{"formula": "ZnB4N4", "sg": "P-3m1", "xc": "r2SCAN+rVV10", "width of the transparency window above the lowest plasmon [eV]": 0.57, "hyperbolic bandwidth [eV]": 1.23, "CIE 1976 a,b chroma": 13, "CIELAB lightness": 49, "a* (CIE 1976 L*a*b*)": -7, "color coordinate b*": -11}
{"formula": "MgAl3", "sg": "R-3m", "xc": "r²SCAN", "enthalpy of formation [eV atom⁻¹]": 0.04}
{"formula": "V7Si2N10", "sg": "P63/mmc", "xc": "r²SCAN", "remark": "the magnetic order is undecided", "maximum local magnetic moment [μB]": 0.19, "net magnetization [T]": 0.04, "unsigned degree of spin polarisation at EF [%]": 53}
{"formula": "GdLuO3", "sg": "Ibca", "xc": "Boltzmann equation in r2SCAN", "remark": "without scattering by spins", "ratio of κL in the most conductive direction to that in the least conductive at room temperature (Boltzmann transport, r²SCAN)": 1.03, "lowest principal lattice thermal conductivity at room temperature from the phonon Boltzmann equation with r2SCAN force constants [W m-1 K-1]": 10.60, "isotropic average of the lattice thermal conductivity at room temperature at the r2SCAN level [W m-1 K-1]": 10.8}
{"formula": "purple gold (AuAl2)", "xc": "r²SCAN", "net spin moment [μ_B/atom]": 0.00}
{"formula": "Al2GeAs", "sg": "P-4m2", "xc": "r²SCAN", "shear modulus G [GPa]": 29, "Young modulus [GPa]": 77}
{"formula": "RbBiF4", "sg": "Pnma", "xc": "r2SCAN, an upper bound", "energy gain from the polar distortion [meV/atom]": 0.0, "polarisation reversal barrier [meV/atom]": 0.0}
{"formula": "Ba3WO6 (tribarium tungstate)", "sg": "I41/a", "case": "temperature: 300", "xc": "r2SCAN+U", "largest eigenvalue of κ_lat (r2SCAN+U, phonon BTE, T = 300 K) [W m-1 K-1]": 0.89, "average lattice thermal conductivity of the isotopically pure crystal at room temperature (BTE, r2SCAN+U) [W m-1 K-1]": 0.85, "four-phonon contribution to the total scattering rate of heat-carrying phonons at room temperature (BTE, r2SCAN+U) [%]": 13.8, "Λ50 (r2SCAN+U phonon BTE, 300 K) [nm]": 11.4, "a-axis lattice thermal conductivity κ_lat at room temperature (r2SCAN+U, phonon BTE) [W m-1 K-1]": 0.89, "lattice contribution to the thermal conductivity along b at room temperature (Peierls–Boltzmann equation, r2SCAN with a Hubbard U correction) [W m-1 K-1]": 0.89}